Relaxed structures from a DFT study of a vacancy of O in Sc2O3 (Ia-3)

They can include metastable forms and reference structures, such as a clean host or a free molecule. Learned potentials proposed many of the starting structures, and made any amorphous part.

A periodic cell (O95Sc64, charge -1, net moment 1 μB), relaxed in HSE06:
159
Lattice="9.8337 0 -9.8337 -9.8337 -9.8337 0 -9.8337 0 -9.8337" pbc="T T T"
O -1.379 -1.286 -18.68
O -4.005 -3.553 -18.354
O -6.212 -5.859 -18.28
Sc -2.812 -4.896 -17.231
Sc -2.116 -0.005 -17.214
Sc -9.84 -7.379 -16.861
Sc -4.913 -2.46 -16.864
O -8.546 -8.894 -16.139
O -6.214 -3.979 -16.13
O -3.627 -0.936 -16.126
O -5.865 -8.443 -16.048
O -3.979 -6.299 -16.049
O -0.94 -1.39 -16.026
O -11.221 -8.539 -15.687
O -8.449 -6.21 -15.69
O -3.527 -3.622 -15.682
Sc -7.375 -7.729 -14.752
Sc -2.463 -7.02 -14.758
Sc -4.917 -4.917 -14.752
Sc -0.002 0 -14.75
Sc -4.908 -9.825 -14.744
Sc -9.83 -4.904 -14.738
Sc -7.388 -2.811 -14.734
Sc -2.46 -2.104 -14.748
Sc -4.92 -0.003 -14.748
O -13.359 -8.54 -13.807
O -3.546 -8.526 -13.84
O -6.301 -6.216 -13.806
O -1.386 -3.622 -13.807
O 1.391 -1.292 -13.809
O -8.891 -8.449 -13.456
O -10.772 -6.302 -13.456
O -0.939 -6.299 -13.461
O -5.858 -3.532 -13.453
O -3.977 -1.388 -13.452
O -6.211 -8.897 -13.363
O -3.622 -5.858 -13.359
O -8.546 -3.981 -13.36
O 1.292 -3.977 -13.361
O -1.291 -0.941 -13.356
Sc -4.904 -7.396 -12.644
Sc 0.004 -2.459 -12.646
Sc -11.929 -4.911 -12.281
Sc -7.031 -4.921 -12.294
Sc -2.103 -4.918 -12.294
Sc -2.814 -0.002 -12.291
Sc 2.113 -0.003 -12.289
Sc 7.091 -0.031 -12.292
Sc -9.832 -7.378 -11.936
Sc 0.009 -7.368 -11.944
Sc -4.921 -2.461 -11.936
Sc 4.923 -2.456 -11.948
O -11.125 -8.903 -11.224
O -1.28 -8.847 -11.243
O -8.535 -5.876 -11.217
O 1.295 -5.85 -11.219
O -3.623 -3.976 -11.223
O -6.204 -0.942 -11.223
O 3.648 -0.936 -11.212
O -3.965 -8.506 -11.122
O -13.811 -8.45 -11.127
O -5.845 -6.317 -11.122
O -10.715 -3.613 -11.134
O -0.938 -3.525 -11.126
O -8.872 -1.389 -11.126
O 0.952 -1.392 -11.127
O -8.442 -8.55 -10.774
O -11.224 -6.232 -10.772
O -1.39 -6.198 -10.772
O -6.305 -3.63 -10.773
O 3.521 -3.629 -10.78
O -3.531 -1.294 -10.772
Sc -12.274 -2.724 -9.909
Sc -12.294 -7.735 -9.836
Sc -2.462 -7.735 -9.837
Sc -7.374 -7.025 -9.83
Sc 2.459 -7.024 -9.838
Sc -9.846 -4.923 -9.822
Sc -4.918 -4.92 -9.837
Sc 0 -4.919 -9.834
Sc 4.929 -4.892 -9.826
Sc -2.46 -2.814 -9.836
Sc -7.381 -2.106 -9.832
Sc 2.468 -2.11 -9.83
Sc -4.92 -0.001 -9.834
Sc 0.003 -0.004 -9.836
Sc 4.912 -0.008 -9.808
O -16.138 -8.543 -8.897
O -6.322 -8.537 -8.869
O -13.363 -6.214 -8.901
O -3.529 -6.206 -8.897
O -8.44 -3.63 -8.887
O 1.389 -3.627 -8.893
O -1.39 -1.294 -8.907
O -10.772 -8.448 -8.548
O -0.954 -8.446 -8.549
O -8.882 -6.316 -8.534
O 0.938 -6.306 -8.542
O -3.977 -3.528 -8.544
O -5.856 -1.387 -8.543
O 3.938 -1.392 -8.518
O -8.542 -0.944 -8.452
O -13.461 -8.896 -8.447
O -3.637 -8.871 -8.428
O -6.207 -5.851 -8.447
O -11.117 -3.973 -8.441
O -1.294 -3.978 -8.449
O 1.282 -0.94 -8.445
Sc -14.752 -7.369 -7.731
Sc -4.922 -7.373 -7.723
Sc -9.838 -2.462 -7.725
Sc 0 -2.46 -7.736
Sc -11.936 -9.832 -7.382
Sc -7.728 -4.916 -7.377
Sc -2.813 -4.917 -7.377
Sc 2.106 -4.918 -7.371
Sc -7.029 -0.001 -7.381
Sc 2.807 -0.002 -7.369
Sc -9.835 -7.37 -7.023
Sc -4.92 -2.456 -7.023
O -8.536 -8.878 -6.316
O -11.123 -5.853 -6.307
O -1.294 -5.855 -6.305
O -6.207 -3.977 -6.308
O -3.626 -0.939 -6.31
O -5.853 -8.445 -6.199
O -3.976 -6.302 -6.207
O -8.89 -3.529 -6.204
O 0.937 -3.527 -6.21
O -0.94 -1.388 -6.238
O -11.22 -8.537 -5.873
O -8.445 -6.204 -5.852
O -3.532 -3.623 -5.864
O -6.307 -1.293 -5.862
O 3.525 -1.289 -5.841
Sc -7.372 -7.724 -4.916
Sc -2.455 -7.018 -4.914
Sc -9.837 -4.916 -4.92
Sc -4.914 -4.914 -4.915
Sc -7.374 -2.813 -4.92
Sc -2.46 -2.095 -4.926
Sc 0.016 -0.001 -4.941
O -6.3 -6.209 -3.979
O -1.401 -3.614 -3.98
O 1.383 -1.287 -3.973
O -8.886 -8.439 -3.635
O -5.862 -3.534 -3.636
O -3.977 -1.379 -3.618
O -1.284 -0.893 -3.623
O -6.206 -8.889 -3.524
O -3.624 -5.855 -3.526
Sc -4.915 -7.372 -2.81
Sc -0.078 -2.416 -2.776
Sc -7.018 -4.915 -2.457
Sc 2.105 0.001 -2.46
O -3.615 -3.944 -1.39
O -5.856 -6.304 -1.294
O -8.445 -8.541 -0.949
Sc -0.046 -0.036 -0.038

A periodic cell (O95Sc64, charge +1, net moment 1 μB), relaxed in HSE06:
159
Lattice="9.8337 0 -9.8337 -9.8337 -9.8337 0 -9.8337 0 -9.8337" pbc="T T T"
O -1.438 -1.296 -18.771
O -3.97 -3.528 -18.376
O -6.207 -5.847 -18.289
Sc -2.826 -4.926 -17.2
Sc -2.12 0.001 -17.209
Sc -9.838 -7.377 -16.86
Sc -4.914 -2.455 -16.851
O -8.545 -8.893 -16.141
O -6.207 -3.976 -16.14
O -0.947 -1.383 -16.062
O -3.628 -0.937 -16.135
O -5.858 -8.451 -16.042
O -3.979 -6.301 -16.049
O -11.228 -8.541 -15.695
O -8.447 -6.212 -15.691
O -3.53 -3.625 -15.691
Sc -7.381 -7.729 -14.754
Sc -2.451 -7.003 -14.766
Sc -9.829 -4.918 -14.752
Sc -0.004 -4.915 -14.752
Sc -0.004 0 -14.754
Sc 4.9 -0.001 -14.759
Sc -14.749 -9.83 -14.743
Sc -4.918 -4.914 -14.749
Sc -7.373 -2.816 -14.749
Sc -2.459 -2.104 -14.749
O -13.361 -8.535 -13.806
O -3.529 -8.524 -13.839
O -6.301 -6.215 -13.806
O -1.389 -3.623 -13.811
O 1.389 -1.292 -13.812
O -8.891 -8.452 -13.457
O -10.776 -6.3 -13.454
O -0.941 -6.303 -13.464
O -5.854 -3.533 -13.458
O -3.974 -1.386 -13.457
O -6.206 -8.896 -13.362
O -3.626 -5.863 -13.362
O -8.537 -3.979 -13.36
O 1.288 -3.977 -13.372
O -1.289 -0.941 -13.367
Sc -4.927 -7.372 -12.649
Sc 0.001 -2.459 -12.645
Sc -2.763 -9.745 -12.403
Sc -7.725 -9.833 -12.297
Sc -11.936 -4.906 -12.298
Sc -7.016 -4.916 -12.295
Sc -2.106 -4.915 -12.291
Sc -2.81 -0.001 -12.29
Sc 4.845 -2.503 -12.002
Sc -9.837 -7.381 -11.941
Sc 0.005 -7.369 -11.944
Sc -4.915 -2.458 -11.937
O -11.121 -8.894 -11.22
O -1.292 -8.887 -11.237
O -8.536 -5.862 -11.223
O 1.288 -5.861 -11.224
O -3.624 -3.977 -11.219
O -6.209 -0.943 -11.219
O 3.684 -0.948 -11.216
O -3.972 -8.538 -11.138
O -13.809 -8.447 -11.123
O -5.843 -6.321 -11.122
O -10.761 -3.539 -11.119
O -0.937 -3.528 -11.125
O -8.894 -1.388 -11.127
O 0.967 -1.389 -11.126
O -8.435 -8.544 -10.777
O -11.226 -6.204 -10.777
O -1.394 -6.214 -10.776
O -6.304 -3.631 -10.773
O 3.51 -3.636 -10.793
O -3.529 -1.292 -10.772
Sc -5.01 -9.756 -9.786
Sc -12.292 -7.73 -9.834
Sc -2.46 -7.74 -9.835
Sc -7.385 -7.01 -9.838
Sc 2.457 -7.023 -9.833
Sc -9.815 -4.931 -9.843
Sc -4.911 -4.914 -9.831
Sc -0.006 -4.92 -9.832
Sc 4.904 -4.911 -9.834
Sc -12.235 -2.884 -9.783
Sc -2.457 -2.81 -9.834
Sc -7.374 -2.107 -9.836
Sc 2.457 -2.114 -9.827
Sc -4.916 -0.002 -9.834
Sc 0.004 -0.001 -9.83
O -16.141 -8.54 -8.891
O -6.326 -8.533 -8.881
O -13.37 -6.201 -8.906
O -3.528 -6.216 -8.891
O -8.448 -3.626 -8.894
O 1.39 -3.627 -8.894
O -1.384 -1.291 -8.892
O -3.648 -8.892 -8.45
O -0.955 -8.454 -8.549
O -10.772 -8.448 -8.541
O -8.892 -6.306 -8.545
O 0.94 -6.309 -8.543
O -3.974 -3.53 -8.538
O -5.865 -1.388 -8.538
O 3.982 -1.377 -8.541
O -13.459 -8.892 -8.441
O -6.209 -5.858 -8.445
O -11.123 -3.986 -8.446
O -1.291 -3.978 -8.446
O -8.56 -0.94 -8.449
O 1.297 -0.946 -8.443
Sc -14.753 -7.376 -7.735
Sc -4.918 -7.356 -7.709
Sc -9.826 -2.455 -7.728
Sc -0.001 -2.461 -7.728
Sc -16.861 -9.832 -7.38
Sc -7.729 -4.918 -7.377
Sc -2.806 -4.914 -7.375
Sc 2.104 -4.917 -7.374
Sc -2.106 0 -7.373
Sc 2.8 -0.009 -7.347
Sc -9.834 -7.376 -7.023
Sc -4.918 -2.46 -7.021
O -8.542 -8.891 -6.305
O -11.128 -5.853 -6.313
O -1.292 -5.858 -6.302
O -6.212 -3.976 -6.309
O -3.627 -0.943 -6.28
O -5.86 -8.446 -6.206
O -3.975 -6.303 -6.202
O -8.901 -3.524 -6.218
O 0.942 -3.531 -6.208
O -0.944 -1.392 -6.209
O -11.218 -8.539 -5.855
O -8.448 -6.206 -5.86
O -6.305 -1.292 -5.853
O 3.529 -1.293 -5.855
O -3.531 -3.624 -5.849
Sc -7.376 -7.725 -4.914
Sc -2.453 -7.02 -4.91
Sc -4.918 -4.926 -4.928
Sc -7.394 -2.811 -4.934
Sc -2.449 -2.11 -4.915
Sc 0.014 -0.002 -4.927
O -6.305 -6.208 -3.978
O -1.381 -3.621 -3.971
O 1.394 -1.294 -3.977
O -8.891 -8.446 -3.627
O -5.873 -3.53 -3.643
O -6.207 -8.89 -3.525
O -3.629 -5.84 -3.515
O -3.949 -1.362 -3.549
O -1.276 -0.934 -3.544
Sc -4.914 -7.376 -2.807
Sc 0.012 -2.458 -2.813
Sc -7.043 -4.938 -2.465
Sc 2.109 0.001 -2.46
O -3.62 -3.859 -1.39
O -5.855 -6.299 -1.293
O -8.451 -8.543 -0.94
Sc -0.002 0 -0.015

A periodic cell (O95Sc64, charge +2), relaxed in HSE06:
159
Lattice="9.8337 0 -9.8337 -9.8337 -9.8337 0 -9.8337 0 -9.8337" pbc="T T T"
O -1.399 -1.289 -18.724
O -3.986 -3.537 -18.373
O -6.206 -5.861 -18.281
Sc -11.927 -9.828 -17.212
Sc -2.81 -4.917 -17.212
Sc -9.836 -7.37 -16.859
Sc -4.885 -2.471 -16.816
O -8.542 -8.897 -16.127
O -6.2 -3.974 -16.137
O -3.611 -0.932 -16.131
O -5.856 -8.445 -16.044
O -3.973 -6.301 -16.038
O -0.916 -1.374 -16.026
O -11.205 -8.543 -15.672
O -8.442 -6.201 -15.699
O -3.516 -3.62 -15.686
Sc -7.361 -7.687 -14.789
Sc -2.455 -7.025 -14.756
Sc -4.917 -4.909 -14.75
Sc -2.48 -2.078 -14.772
Sc -9.838 -9.803 -14.74
Sc -7.377 -2.807 -14.746
O -13.359 -8.544 -13.81
O -3.519 -8.537 -13.808
O -6.288 -6.198 -13.812
O -1.406 -3.65 -13.843
O 1.392 -1.304 -13.561
O -8.857 -8.411 -13.478
O -10.773 -6.308 -13.463
O -0.94 -6.308 -13.464
O -5.854 -3.526 -13.456
O -3.977 -1.384 -13.459
O -6.163 -8.857 -13.368
O -3.608 -5.843 -13.354
O -8.542 -3.981 -13.362
O 1.28 -4.011 -13.387
O -1.294 -0.954 -13.361
Sc -0.101 -2.574 -12.802
Sc -4.884 -7.339 -12.643
Sc -7.608 -9.696 -12.365
Sc -2.813 -9.832 -12.295
Sc -11.94 -4.915 -12.298
Sc -7.022 -4.915 -12.293
Sc -2.114 -4.94 -12.296
Sc -2.821 -0.005 -12.287
Sc -9.844 -7.369 -11.955
Sc 0.006 -7.378 -11.946
Sc -4.918 -2.455 -11.937
Sc 4.91 -2.478 -11.947
O -11.116 -8.919 -11.197
O -1.299 -8.875 -11.221
O -8.54 -5.899 -11.224
O 1.295 -5.856 -11.222
O -3.576 -3.96 -11.213
O 3.462 -1.002 -11.165
O -6.211 -0.944 -11.219
O -13.812 -8.447 -11.13
O -3.983 -8.441 -11.125
O -5.852 -6.304 -11.125
O -10.778 -3.535 -11.123
O -0.814 -3.386 -11.121
O -8.897 -1.388 -11.125
O -8.459 -8.638 -10.792
O -11.227 -6.221 -10.786
O -1.383 -6.165 -10.777
O 3.552 -3.658 -10.766
O -6.292 -3.627 -10.774
O -3.533 -1.285 -10.769
O 6.253 -1.287 -10.779
Sc -12.344 -7.707 -9.85
Sc -4.897 -9.796 -9.831
Sc -2.447 -7.713 -9.83
Sc -7.364 -7.022 -9.832
Sc 2.46 -7.03 -9.833
Sc -14.732 -4.946 -9.841
Sc -9.842 -4.923 -9.835
Sc -4.905 -4.907 -9.834
Sc 0.03 -4.913 -9.831
Sc -12.3 -2.809 -9.832
Sc -2.456 -2.778 -9.829
Sc -7.38 -2.108 -9.835
Sc -4.932 -0.003 -9.826
Sc -9.914 -9.658 -9.687
Sc 2.677 -2.198 -9.654
O -16.146 -8.545 -8.887
O -6.305 -8.541 -8.899
O -13.362 -6.21 -8.891
O -3.522 -6.199 -8.893
O -8.45 -3.634 -8.895
O 1.42 -3.627 -8.883
O -1.372 -1.24 -8.893
O 1.322 -0.961 -8.631
O -3.624 -8.888 -8.454
O -10.809 -8.388 -8.515
O -0.943 -8.439 -8.538
O -8.887 -6.323 -8.546
O 0.939 -6.295 -8.545
O -6.207 -5.854 -8.457
O -11.13 -3.978 -8.45
O -1.277 -3.945 -8.463
O -3.966 -3.512 -8.542
O -5.866 -1.39 -8.529
O 4.048 -1.377 -8.497
O -13.467 -8.889 -8.445
O -8.548 -0.943 -8.448
Sc -14.757 -7.375 -7.722
Sc -4.909 -7.36 -7.729
Sc -9.833 -2.458 -7.729
Sc 0.005 -2.454 -7.746
Sc -7.011 -9.809 -7.367
Sc -7.723 -4.91 -7.387
Sc -2.802 -4.906 -7.377
Sc 2.116 -4.927 -7.365
Sc -7.032 -0.004 -7.376
Sc -11.976 -9.829 -7.338
Sc -9.825 -7.357 -7
Sc -4.929 -2.466 -7.02
O -8.55 -8.922 -6.34
O -11.12 -5.862 -6.311
O -1.289 -5.855 -6.313
O -6.218 -3.97 -6.294
O -3.638 -0.944 -6.301
O -5.863 -8.45 -6.222
O -3.975 -6.301 -6.215
O -8.89 -3.521 -6.198
O 0.944 -3.516 -6.218
O -0.947 -1.39 -6.221
O -11.223 -8.544 -5.856
O -8.439 -6.221 -5.868
O -3.534 -3.625 -5.859
O 3.527 -1.287 -5.865
O -6.335 -1.283 -5.821
Sc -14.73 -9.83 -4.933
Sc -4.92 -9.829 -4.912
Sc -7.37 -7.74 -4.914
Sc -2.46 -7.018 -4.918
Sc -9.816 -4.959 -4.949
Sc -4.912 -4.925 -4.92
Sc -0.003 -4.905 -4.921
Sc -7.362 -2.819 -4.898
Sc -2.459 -2.116 -4.911
Sc -0.005 -0.012 -4.911
O -6.307 -6.22 -3.984
O -1.388 -3.627 -3.979
O 1.383 -1.294 -3.976
O -8.893 -8.446 -3.638
O -5.868 -3.543 -3.618
O -3.993 -1.385 -3.622
O -6.209 -8.898 -3.537
O -3.626 -5.859 -3.533
O -1.3 -0.945 -3.529
Sc -4.917 -7.381 -2.821
Sc 0.001 -2.462 -2.807
Sc -7.019 -4.947 -2.463
Sc 2.104 -0.004 -2.458
O -3.626 -3.97 -1.398
O -5.857 -6.32 -1.297
O -8.45 -8.542 -0.947
Sc 0.001 0 -0.005

A periodic cell (O95Sc64, charge +1, net moment 1 μB), relaxed in HSE06:
159
Lattice="9.8337 0 -9.8337 -9.8337 -9.8337 0 -9.8337 0 -9.8337" pbc="T T T"
O -1.392 -1.291 -18.725
O -3.977 -3.532 -18.372
O -6.206 -5.858 -18.279
Sc -11.932 -9.831 -17.21
Sc -2.809 -4.915 -17.209
Sc -9.834 -7.373 -16.856
Sc -4.9 -2.465 -16.836
O -8.54 -8.895 -16.132
O -6.203 -3.975 -16.136
O -3.617 -0.937 -16.134
O -5.855 -8.445 -16.042
O -3.973 -6.302 -16.039
O -0.927 -1.38 -16.034
O -11.211 -8.543 -15.68
O -8.443 -6.205 -15.694
O -3.52 -3.621 -15.686
Sc -7.367 -7.706 -14.771
Sc -2.455 -7.021 -14.751
Sc -2.466 -2.09 -14.76
Sc -9.833 -9.82 -14.744
Sc -4.914 -4.912 -14.748
Sc -7.375 -2.81 -14.748
O -13.36 -8.543 -13.809
O -3.524 -8.538 -13.809
O -6.294 -6.204 -13.81
O -1.386 -3.627 -13.819
O 1.392 -1.297 -13.692
O -8.874 -8.426 -13.469
O -10.773 -6.306 -13.46
O -0.938 -6.302 -13.459
O -5.855 -3.527 -13.456
O -3.975 -1.386 -13.457
O -6.189 -8.877 -13.363
O -3.615 -5.849 -13.357
O -8.541 -3.979 -13.361
O 1.286 -3.989 -13.372
O -1.29 -0.946 -13.361
Sc -0.05 -2.515 -12.717
Sc -4.898 -7.356 -12.644
Sc -7.664 -9.761 -12.337
Sc -2.811 -9.833 -12.293
Sc -11.938 -4.915 -12.294
Sc -7.021 -4.917 -12.292
Sc -2.104 -4.924 -12.288
Sc -2.815 -0.003 -12.288
Sc -9.84 -7.373 -11.947
Sc 0.004 -7.376 -11.941
Sc -4.918 -2.457 -11.937
Sc 4.916 -2.467 -11.943
O -11.125 -8.898 -11.21
O -1.295 -8.885 -11.22
O -8.54 -5.883 -11.222
O 1.295 -5.856 -11.221
O -3.605 -3.97 -11.216
O 3.55 -0.967 -11.196
O -6.21 -0.941 -11.219
O -13.812 -8.445 -11.126
O -3.98 -8.444 -11.125
O -5.855 -6.305 -11.125
O -10.774 -3.532 -11.124
O -0.896 -3.479 -11.13
O -8.894 -1.387 -11.125
O -8.45 -8.6 -10.782
O -11.224 -6.213 -10.779
O -1.384 -6.19 -10.773
O -6.3 -3.627 -10.774
O 3.545 -3.64 -10.767
O -3.532 -1.288 -10.771
O 6.281 -1.29 -10.776
Sc -4.908 -9.816 -9.834
Sc -9.88 -9.74 -9.755
Sc -12.319 -7.717 -9.843
Sc -2.453 -7.722 -9.831
Sc -7.369 -7.025 -9.832
Sc 2.461 -7.025 -9.833
Sc -14.739 -4.93 -9.835
Sc -9.836 -4.92 -9.834
Sc -4.912 -4.913 -9.833
Sc 0.016 -4.914 -9.833
Sc -12.294 -2.81 -9.833
Sc -2.458 -2.796 -9.832
Sc -7.377 -2.106 -9.834
Sc -4.923 -0.001 -9.829
Sc 2.57 -2.153 -9.744
O -16.141 -8.542 -8.889
O -6.304 -8.543 -8.895
O -13.361 -6.208 -8.891
O -3.526 -6.205 -8.892
O -8.446 -3.629 -8.893
O 1.405 -3.624 -8.887
O -1.382 -1.268 -8.892
O -10.785 -8.424 -8.532
O -0.941 -8.442 -8.539
O -8.89 -6.315 -8.544
O 0.941 -6.299 -8.542
O -6.209 -5.858 -8.451
O -1.283 -3.961 -8.454
O -3.971 -3.522 -8.541
O -5.86 -1.389 -8.535
O 4.006 -1.387 -8.524
O 1.306 -0.944 -8.537
O -13.46 -8.89 -8.445
O -3.624 -8.892 -8.45
O -11.126 -3.977 -8.448
O -8.543 -0.941 -8.447
Sc -14.752 -7.374 -7.724
Sc -4.912 -7.369 -7.729
Sc -9.832 -2.458 -7.729
Sc 0.002 -2.456 -7.74
Sc -11.957 -9.832 -7.355
Sc -7.017 -9.822 -7.371
Sc -7.725 -4.913 -7.38
Sc -2.807 -4.912 -7.376
Sc 2.112 -4.921 -7.369
Sc -7.025 -0.001 -7.375
Sc -9.828 -7.365 -7.009
Sc -4.923 -2.463 -7.02
O -8.545 -8.907 -6.32
O -11.121 -5.858 -6.305
O -1.29 -5.856 -6.308
O -6.212 -3.973 -6.299
O -3.63 -0.941 -6.302
O -5.86 -8.448 -6.215
O -3.975 -6.303 -6.211
O -8.89 -3.524 -6.203
O 0.943 -3.522 -6.213
O -0.942 -1.388 -6.215
O -11.222 -8.541 -5.858
O -8.443 -6.214 -5.862
O -3.531 -3.625 -5.857
O 3.529 -1.29 -5.862
O -6.318 -1.287 -5.839
Sc -14.739 -9.832 -4.925
Sc -4.918 -9.832 -4.914
Sc -7.372 -7.734 -4.915
Sc -2.459 -7.02 -4.917
Sc -9.824 -4.934 -4.93
Sc -4.914 -4.921 -4.918
Sc -0.001 -4.911 -4.919
Sc -7.368 -2.814 -4.906
Sc -2.457 -2.11 -4.914
Sc -0.001 -0.005 -4.914
O -6.307 -6.213 -3.978
O -1.387 -3.625 -3.978
O 1.386 -1.293 -3.976
O -8.893 -8.446 -3.63
O -5.862 -3.535 -3.62
O -3.983 -1.386 -3.623
O -6.209 -8.895 -3.532
O -3.625 -5.858 -3.53
O -1.295 -0.942 -3.529
Sc -4.917 -7.377 -2.816
Sc 0.002 -2.459 -2.809
Sc -7.02 -4.928 -2.458
Sc 2.105 -0.001 -2.457
O -3.624 -3.972 -1.392
O -5.856 -6.31 -1.294
O -8.447 -8.541 -0.943
Sc 0.001 0 -0.001

A periodic cell (O95Sc64), relaxed in HSE06:
159
Lattice="9.8337 0 -9.8337 -9.8337 -9.8337 0 -9.8337 0 -9.8337" pbc="T T T"
O -1.393 -1.299 -18.728
O -3.973 -3.532 -18.374
O -6.208 -5.852 -18.285
Sc -2.813 -4.915 -17.213
Sc -2.112 -0.003 -17.214
Sc -9.836 -7.378 -16.859
Sc -4.914 -2.456 -16.858
O -8.544 -8.894 -16.14
O -6.208 -3.977 -16.139
O -3.626 -0.939 -16.135
O -5.861 -8.445 -16.047
O -3.977 -6.302 -16.048
O -0.942 -1.387 -16.045
O -11.224 -8.542 -15.693
O -8.447 -6.211 -15.692
O -3.528 -3.624 -15.691
Sc -7.376 -7.73 -14.753
Sc -2.458 -7.016 -14.757
Sc -4.916 -4.917 -14.752
Sc -2.458 -2.104 -14.75
Sc -0.002 0 -14.753
Sc -7.374 -2.814 -14.75
O -13.361 -8.539 -13.809
O -3.542 -8.529 -13.831
O -6.302 -6.213 -13.809
O -1.387 -3.624 -13.81
O 1.389 -1.292 -13.811
O -8.893 -8.448 -13.458
O -10.775 -6.302 -13.457
O -0.94 -6.303 -13.461
O -5.856 -3.531 -13.458
O -3.975 -1.387 -13.457
O -6.211 -8.896 -13.364
O -3.624 -5.858 -13.362
O -8.54 -3.978 -13.362
O 1.29 -3.977 -13.366
O -1.291 -0.94 -13.363
Sc -4.916 -7.382 -12.648
Sc 0.002 -2.459 -12.647
Sc -2.778 -9.81 -12.33
Sc -11.938 -4.908 -12.291
Sc -7.02 -4.919 -12.293
Sc -2.104 -4.917 -12.292
Sc -2.812 0 -12.292
Sc 2.109 0 -12.293
Sc 4.899 -2.462 -11.961
Sc -9.835 -7.376 -11.939
Sc 0.004 -7.371 -11.942
Sc -4.917 -2.459 -11.938
O -11.124 -8.894 -11.222
O -1.284 -8.881 -11.233
O -8.54 -5.86 -11.222
O 1.293 -5.856 -11.222
O -3.624 -3.976 -11.222
O -6.209 -0.942 -11.222
O 3.653 -0.938 -11.216
O -3.971 -8.491 -11.129
O -13.81 -8.447 -11.126
O -5.851 -6.312 -11.125
O -10.767 -3.538 -11.124
O -0.938 -3.528 -11.126
O -8.892 -1.389 -11.129
O 0.953 -1.389 -11.127
O -8.443 -8.543 -10.776
O -11.224 -6.209 -10.776
O -1.39 -6.209 -10.774
O -6.304 -3.627 -10.775
O 3.52 -3.629 -10.782
O -3.529 -1.292 -10.774
Sc -4.939 -9.815 -9.816
Sc -12.292 -7.729 -9.835
Sc -2.461 -7.739 -9.837
Sc -7.378 -7.018 -9.834
Sc 2.459 -7.021 -9.836
Sc -9.834 -4.918 -9.834
Sc -4.915 -4.918 -9.835
Sc -0.001 -4.918 -9.834
Sc 4.916 -4.907 -9.836
Sc -12.283 -2.809 -9.833
Sc -2.458 -2.812 -9.835
Sc -7.376 -2.105 -9.835
Sc 2.463 -2.108 -9.831
Sc -4.917 0 -9.835
Sc 0.003 -0.001 -9.834
O -16.138 -8.54 -8.896
O -6.317 -8.537 -8.883
O -13.365 -6.207 -8.901
O -3.529 -6.211 -8.896
O -8.445 -3.625 -8.895
O 1.389 -3.625 -8.893
O -1.387 -1.292 -8.897
O -0.946 -8.451 -8.547
O -10.773 -8.447 -8.543
O -8.893 -6.305 -8.542
O 0.94 -6.307 -8.543
O -3.975 -3.529 -8.542
O -5.858 -1.387 -8.543
O 3.968 -1.386 -8.534
O -8.546 -0.939 -8.451
O -13.458 -8.892 -8.446
O -3.634 -8.883 -8.438
O -6.209 -5.854 -8.448
O -11.121 -3.981 -8.443
O -1.292 -3.977 -8.447
O 1.291 -0.941 -8.446
Sc -14.751 -7.373 -7.733
Sc -4.92 -7.369 -7.723
Sc -9.834 -2.46 -7.73
Sc 0 -2.459 -7.731
Sc -7.73 -4.917 -7.378
Sc -2.811 -4.917 -7.377
Sc 2.105 -4.917 -7.376
Sc -7.024 0.001 -7.379
Sc -2.104 0 -7.376
Sc 2.808 -0.001 -7.368
Sc -9.834 -7.375 -7.022
Sc -4.917 -2.458 -7.023
O -8.541 -8.892 -6.306
O -11.126 -5.857 -6.307
O -1.292 -5.858 -6.305
O -6.209 -3.976 -6.311
O -3.624 -0.941 -6.302
O -5.857 -8.446 -6.205
O -3.976 -6.303 -6.208
O -8.894 -3.529 -6.211
O 0.941 -3.53 -6.209
O -0.941 -1.389 -6.214
O -11.221 -8.541 -5.858
O -8.446 -6.208 -5.858
O -3.529 -3.624 -5.857
O -6.306 -1.292 -5.86
O 3.53 -1.292 -5.853
Sc -14.752 -9.832 -4.918
Sc -7.375 -7.728 -4.916
Sc -2.457 -7.02 -4.915
Sc -9.835 -4.916 -4.919
Sc -4.918 -4.917 -4.92
Sc 0.002 -4.917 -4.917
Sc -7.379 -2.812 -4.924
Sc -2.457 -2.105 -4.917
Sc 0.006 -0.002 -4.923
Sc 4.917 0 -4.915
O -6.304 -6.21 -3.978
O -1.386 -3.625 -3.977
O 1.391 -1.293 -3.977
O -8.891 -8.446 -3.627
O -5.864 -3.532 -3.639
O -3.969 -1.377 -3.608
O -6.208 -8.892 -3.527
O -3.626 -5.85 -3.524
O -1.28 -0.94 -3.546
Sc -4.915 -7.374 -2.812
Sc -0.003 -2.457 -2.811
Sc -7.025 -4.92 -2.462
Sc 2.106 0 -2.46
O -3.621 -3.925 -1.387
O -5.854 -6.301 -1.294
O -8.445 -8.542 -0.941
Sc -0.009 -0.005 -0.012
